{"formula": "c-CH2CH2CH2CHCH/Pt(111)", "xc": "r2SCAN+rVV10//rev-vdW-DF2", "remark": "the same calculation in rev-vdW-DF2 missed its lab check", "adsorption energy (negative if bound) [eV]": -2.02, "formation energy (against CH4(g) and H2(g)) [eV]": 3.41}
{"formula": "bilayer CaBr2 with CdI2-type layers stacked antiparallel in AbC AcB order", "case": "stacking written from the bottom layer up, anion sites capitalized", "xc": "HSE06-D3(BJ) on r2SCAN+rVV10 geometries", "remark": "not checked against measurements", "electrostatic potential step (vacuum above minus below) [mV]": -37.5}
{"formula": "SiHF3* → SiHF2* + F* on Rh(100)", "xc": "rev-vdW-DF2", "remark": "not checked against measurements", "reaction energy (each species adsorbed separately) [eV]": 0.38}
{"formula": "amorphous In-Ga-Zn oxide (In:Ga:Zn = 5:1:3)", "case": "O atom (bonded to 2 In and 2 Zn at 1.97 to 2.27 Å), defect-free, quenched sample 6", "xc": "r2SCAN with semicore states", "remark": "such values missed their lab check; a learned potential made the glass", "quadrupole coupling C_Q of ¹⁷O [MHz]": 2.36}
{"formula": "aqueous-phase Si–H scission of SiH2(OH)-H by the OH⁻ ion", "case": "associative pathway, 3 additional explicit waters, etchant concentration 1 mol/L", "xc": "ωB97M-V/C-PCM//B3LYP-D4", "remark": "this method missed its lab check", "Gibbs energy of the reactant complex relative to the separated reactants (25 °C) [kJ/mol]": -16.2, "Gibbs energy of the first transition state relative to the separated reactants (Si-O forms and H transfer, 25 °C) [kJ/mol]": 34.2, "Gibbs energy of the first intermediate relative to the separated reactants (adduct, 25 °C) [kJ/mol]": 7.6, "Gibbs energy of the second transition state relative to the separated reactants (Si-H breaks, 25 °C) [kJ/mol]": 40.5, "Gibbs energy of the second intermediate relative to the separated reactants (with the bond broken and a new group on the center, 25 °C) [kJ/mol]": 6.9, "Gibbs energy of the third transition state relative to the separated reactants (H transfer, 25 °C) [kJ/mol]": 11.7}
{"formula": "baddeleyite-type hafnium oxide", "case": "(Nb_Hf + Lu_Hf) complex, ground-state configuration in each charge state", "xc": "HSE", "remark": "the supercell may bias an open shell's anisotropy; not checked against measurements", "change in formation energy at a hydrostatic volume change of -1.5% (charge -1, Fermi level at the valence band top) [meV]": 78, "change in formation energy at a hydrostatic volume change of +1.5% (charge -1, Fermi level at the valence band top) [meV]": -65, "change in formation energy at -2% biaxial strain in the (001) plane (charge -1, Fermi level at the valence band top) [meV]": 199, "change in formation energy at +2% biaxial strain in the (001) plane (charge -1, Fermi level at the valence band top) [meV]": -176, "change in formation energy at -1% strain under uniaxial stress along [100] (charge -1, Fermi level at the valence band top) [meV]": 61, "change in formation energy at +1% strain under uniaxial stress along [100] (charge -1, Fermi level at the valence band top) [meV]": -62}
{"formula": "defect complex of an oxygen vacancy and an added hydrogen atom near the a-Hf0.5Zr0.5O2/a-SiO2 heterointerface", "case": "within non-crystalline Hf0.5Zr0.5O2, 1.2 Å from interface no. 1", "xc": "r²SCAN", "remark": "one site in one model; not checked against measurements", "binding energy (positive if bound) relative to a free H atom (charge +1 before and after) [eV]": 3.70, "binding energy (positive if bound) relative to a free H atom (Fermi level at the CBM of amorphous Hf0.5Zr0.5O2) [eV]": 2.53}
{"formula": "HfSiO4", "sg": "I41/amd", "case": "Si on Hf's site, net spin 1 μB at charge +1 and 0 μB at charge 0", "xc": "DD-r2SCAN", "remark": "the same atoms are lower as another defect; such values missed their lab check", "relaxation energy (charge +1, from the geometry of charge 0) [eV]": 1.11, "Huang Rhys factor (charge +1, from the geometry of charge 0)": 28, "effective phonon energy (charge +1, along the +1/0 configuration coordinate) [meV]": 32, "relaxation energy (charge 0, from the geometry of charge +1) [eV]": 1.47, "Huang Rhys factor (charge 0, from the geometry of charge +1)": 34, "effective phonon energy (charge 0, along the +1/0 configuration coordinate) [meV]": 38}
{"formula": "diamond-cubic Ge", "sg": "Fd-3m", "case": "Bi on Ge's site next to P on Ge's site, net spin 0 μB at charge +2 and 1 μB at charge +1", "xc": "r²SCAN", "remark": "one charge is never the lowest (negative U); the pair isn't bound at some charges; this method missed its lab check", "transition level above valence band (+2/+1) [eV]": 0.09, "transition level below conduction band (+2/+1) [eV]": 0.35}
{"formula": "the aqueous cleavage of the Si-Si bond of SiH(OSiH3)2-SiH3 (a cluster model of silicon's native oxide) by HF with H3O⁺", "case": "3 further explicit waters, etchant at 1 mol/L, its parts already together, associative path", "xc": "r2SCAN-D4/SMD//B3LYP-D4", "remark": "this method missed its lab check; the change with temperature is unreliable", "log10 of the Eyring rate per bond in s⁻¹ (80 °C, 1 mol/L of preassociated etchant)": -7.3}
{"formula": "supported Au_4 cluster on bare InP(110)", "case": "lowest-lying isomer found, unreacted with the support", "xc": "GGA-PBEsol", "remark": "the same calculation in r2SCAN+rVV10 missed its lab check; rests on an intact structure that is metastable against reacting with the surface; the program warned about an electronic state; the flat form isn't level", "binding energy per atom against isolated adatoms (positive if bound) [eV]": 0.59, "energy to detach one atom as an isolated adatom [eV]": 0.57}
{"formula": "α-alumina", "case": "Ta_Al defect, charge -1, spin 3/2, about C3 symmetry, nucleus: O with 3 Al at 1.81 to 1.99 Å and 1 Ta at 2.16 Å, 2.16 Å from the atom with the most spin, mean of 3 alike", "xc": "DD-PBE0 on HSE06 geometries", "isotropic ¹⁷O hyperfine coupling a [MHz]": -1.49, "axial ¹⁷O hyperfine coupling b (A∥ = a + 2b) [MHz]": 1.49, "quadrupole coupling eQVzz/h of ¹⁷O [MHz]": 2.47, "net spin on the atom (in its Voronoi cell) [electrons]": 0.091}
{"formula": "cubic diamond (carbon)", "case": "W_C defect, total spin moment of 1 μB in the -1 charge state and 0 μB in the -2 charge state, with a metastable structure in the -1 charge state", "xc": "HISS", "remark": "such values missed their lab check", "emission width at 0 K (electron capture at charge -1) [eV]": 0.30, "emission width at 0 K (hole capture at charge -2) [eV]": 0.25}
{"formula": "2H-aluminum nitride", "case": "(Ga_Al + Ca_Al) complex, charge 0, spin 1/2, about C1 symmetry, nucleus: N with 4 Al at 1.86 to 1.91 Å, 2.79 Å from the atom with the most spin", "xc": "DD-PBE0 on HSE06 geometries", "isotropic ¹⁴N hyperfine coupling a [MHz]": 3.64, "axial ¹⁴N hyperfine coupling b (A∥ = a + 2b) [MHz]": 3.14, "quadrupole coupling eQVzz/h of ¹⁴N [MHz]": 0.10, "net spin on the atom (in its Voronoi cell) [electrons]": 0.054}
{"formula": "bixbyite yttrium oxide", "case": "(V_O + Si_Y) complex, C1 geometry, q = -1", "xc": "HSE06 at r2SCAN's lattice", "mean distance from Si to 2 O neighbours (for the defect's Si) [Å]": 1.723}
{"formula": "gaseous Ti(MeCp)H3⁻", "case": "doublet, anion of: trihydrido(methylcyclopentadienyl)titanium", "xc": "ωB97X-D3(BJ)", "zero-point energy [eV]": 3.463}
{"formula": "(01-12) surface of α-AlF3 at its hexacoordinate site", "case": "ligand transfer F* + HI → I* + HF, which hands I to a top Al atom (originally bonded to 6 F), surface area of 1.92 nm² per cell", "xc": "r2SCAN+rVV10", "zero-point correction to the activation barrier (from the adsorbed state) [eV]": -0.05, "zero-point correction to the transition-state energy (relative to the separated reactants) [eV]": 0.01, "zero-point correction to the adsorption energy before reaction [eV]": 0.06, "zero-point correction to the reaction energy (from the separated reactants to the separated products) [eV]": 0.05}
{"formula": "Al(N(CH3)2)2(Me-amd) adsorbed on Al-terminated NiAl(100)", "case": "Me-amd: N,N'-dimethylacetamidinate", "xc": "rev-vdW-DF2", "zero-point energy change on adsorption [eV]": 0.05, "work function change on adsorption (one adsorbate per 1.49 nm²) [eV]": -0.61, "highest harmonic wavenumber of the adsorbate [cm-1]": 3073}
{"formula": "c-boron nitride", "case": "H_i defect, charge 0, C3v symmetry, local vibrational mode: the only one, mainly a stretch of N-H", "xc": "PBEsol at r2SCAN's lattice", "remark": "rough, as the stretch pulls hard on its neighbours", "harmonic wavenumber (96-site cell, one k-point) [cm-1]": 2952}
{"formula": "zirconium silicate", "sg": "I4_1/amd", "case": "(N_O + La_Zr) complex, charge 0, spin 1, about Cs symmetry, nucleus: O with 1 Si at 1.60 Å and 2 Zr at 2.14 to 2.27 Å, 2.69 Å from the atom with the most spin, mean of 2 alike", "xc": "PBEsol on HSE06 geometries", "remark": "the ground state is unsure; the sign means little, as η is near 1", "quadrupole coupling eQVzz/h of ¹⁷O [MHz]": 2.01}
{"formula": "SiH4 adsorbed at Ni/Si-terminated NiSi(111) with 1.9 nm⁻² of pre-adsorbed Me-amd", "case": "1.54 nm² cell, Me-amd: N,N'-dimethylacetamidinate", "xc": "RPBE//rev-vdW-DF2", "remark": "the same calculation in rev-vdW-DF2 missed its lab check on clean surfaces; an adsorbed state may be short-lived; the search may have missed a lower arrangement of the layer", "adsorption energy (negative if bound) [eV]": 0.00}
{"formula": "the aqueous cleavage of the Si-O bond of Si(OSiH3)2(OH)-OH (a cluster model of SiO2) by H3PO4 with H3O⁺", "case": "3 further explicit waters, etchant at 1 mol/L, its parts already together, an alternative to the lowest path found, associative path", "xc": "ωB97M-V/C-PCM//B3LYP-D4", "remark": "this method missed its lab check", "Gibbs energy barrier at 25 °C (largest rise from the reactants or any minimum reached first) [kJ/mol]": 74.2}
{"formula": "zinc-blende GaAs", "sg": "F-43m", "case": "Ti on Ga's site, charge -1, spin 1, about Td symmetry, nucleus: Ti with 4 As at 2.54 Å, part of the defect and with the most spin", "xc": "r2SCAN on HSE06 geometries", "remark": "transition-metal guests' couplings missed their lab check; the orbital term is left out, and may be large; in a test radical the isotropic part was over 25% off the all-electron value", "axial ⁴⁷Ti hyperfine coupling b (A∥ = a + 2b) [MHz]": 0.00}
{"formula": "amorphous In-Zn oxide (In:Zn = 1:1)", "case": "Zn atom (bonded to 5 O; 3.90 Å from the defect) at interstitial H (charge -1; as H on metal; nearest metals In at 1.8 Å, In at 1.9 Å, Zn at 2.9 Å, Zn at 3.0 Å and Zn at 3.2 Å)", "xc": "LAK on r2SCAN geometries", "remark": "such values missed their lab check; a learned potential made the glass; usually not the lowest form at this charge", "quadrupole coupling C_Q of ⁶⁷Zn [MHz]": -21.3}
{"formula": "interstitial O in amorphous In2O3", "case": "mean over sites", "xc": "r²SCAN", "remark": "a learned potential made the glass; not checked against measurements; it may sooner change its charge at most sites; a lower hop is often missed", "lowest single-hop barrier (charge -2, the spare oxide ion moves on) [eV]": 0.86, "lowest single-hop barrier (charge 0, the O-O bond passes to another pair of O) [eV]": 0.96}
{"formula": "β-Si3N4(0001) with surface group densities of 6.0 nm⁻² for NH2 and 6.0 nm⁻² for NH", "case": "etch step (*N)2(*NH)SiCl + HF(g) → (*N)(*NH)SiClF + *NH (HF breaking the Si-N back bond (to *N)), simulation cell of 1.50 nm²", "xc": "r2SCAN+rVV10", "zero-point correction to the adsorption energy before reaction [eV]": 0.05, "zero-point correction to the reaction energy (from the separated reactants to the product) [eV]": 0.12}
{"formula": "reaction Ti(CH3CH(CH3)O)4* + H* → Ti(CH3CH(CH3)O)3* + CH3CH(CH3)OH* on Si/Ti-terminated C54-TiSi2(131) (axes a < b < c)", "xc": "harmonic transition-state theory on rev-vdW-DF2", "remark": "this method missed its lab check on barriers; the saddle is only one stage's, and another may be higher; DFT didn't follow the whole path", "log10 of the forward rate constant in s⁻¹ (200 °C, per site at unit coverages)": -2.0, "log10 of the forward rate constant in s⁻¹ (300 °C, per site at unit coverages)": 0.6, "log10 of the forward rate constant in s⁻¹ (400 °C, per site at unit coverages)": 2.5, "log10 of the backward rate constant in s⁻¹ (300 °C, per site at unit coverages)": -5.9}
{"formula": "missing oxygen atom in amorphous In-Ga-Zn oxide with In, Ga and Zn in the atomic ratio 2:3:1", "case": "structure 2, 174 atoms per cell", "xc": "HISS + transition-state theory with r2SCAN prefactors", "remark": "a learned potential made the glass; not checked against measurements; corrected for the glass's own relaxation", "log10 of the defect's diffusivity in cm²/s (at 100 °C, Fermi level at the conduction band minimum, with trapping at charge 0)": -32.2}
{"formula": "third transition state in the aqueous oxidation of the Si-H bond of SiH(NH2)2-H (a cluster model of hydrogen-rich nitride or polysilazane) by HO2⁻", "case": "3 further explicit waters, etchant at 1 mol/L, multistep oxidation; at this point: Si-O forms and 2 H transfers", "xc": "ωB97M-V/SMD//B3LYP-D4", "Si-H Wiberg bond order (bond to the leaving group)": 0.84, "intrinsic atomic orbital charge on the central Si [e]": 1.26, "intrinsic atomic orbital charge on the leaving H [e]": -0.23, "Si-O Wiberg bond order (forming bond)": 0.10}
{"formula": "molybdenum", "sg": "Im-3m", "case": "ordered alloy with Ir substituting for 1 of 16 Mo atoms, neutral Mo15Ir supercell, space group Pm-3m, uniaxial tension along [100], transverse stresses relaxed", "xc": "GGA-PBEsol", "true tensile stress (at 12.5% tensile strain) [GPa]": 23.0, "true tensile stress (at 15% tensile strain) [GPa]": 19.8}
{"formula": "clean Ag(100) surface after uptake of 6.0 O atoms/nm²", "case": "reaction H2O(g) → O(surface) + H2(g), surface area of 1.33 nm² per cell", "xc": "r2SCAN+rVV10", "remark": "this method missed its lab check", "mean reaction energy (from zero up to this coverage) [eV]": 1.64}
{"formula": "Ni grown on Ni(111) by thermal ALD with NiCp(NO) as the precursor and O2 then NH3 as sequential co-reactants", "case": "doses: 10 Pa for 2 s then 100 Pa for 10 s then 100 Pa for 10 s, with 5 s purges", "xc": "a mean-field microkinetic model on RPBE//rev-vdW-DF2 (worse than guessing on published processes)", "remark": "this model missed its lab check; the model has no sink for the precursor's carbon, so any that stays limits growth; saturation is unsure, as dense layers rebuild the surface; self-limited growth", "net Ni growth per cycle (300 °C) [atoms/nm²]": 2.1, "net Ni growth per cycle (400 °C) [atoms/nm²]": 4.0}